Calculated properties

Compound	Case	Functional	Remark	Result
2H-MoSe2	silver substitutional on molybdenum, chemical potentials referenced to the elemental phases	rev-vdW-DF2 with HSE06 band edges	not checked against measurements	E_form (E_F at midgap) 5.27 eV; preferred defect charge q with the electron chemical potential at mid-gap 0.00 e
CdTe	palladium substitutional on cadmium, chemical potentials referenced to the elemental phases	HSE06	a hybrid suits this metal reservoir poorly; not checked against measurements	E_form (E_F at midgap) 1.63 eV; preferred defect charge q with the electron chemical potential at mid-gap -1 e; formation energy E_f of the defect with charge +1 for a Fermi level at the top of the valence band 1.55 eV; formation energy E_f of the defect with charge 0 for a Fermi level at the top of the valence band 1.68 eV; formation energy E_f of the defect with charge -1 for a Fermi level at the top of the valence band 2.42 eV; formation energy E_f of the defect with charge -2 for a Fermi level at the top of the valence band 3.98 eV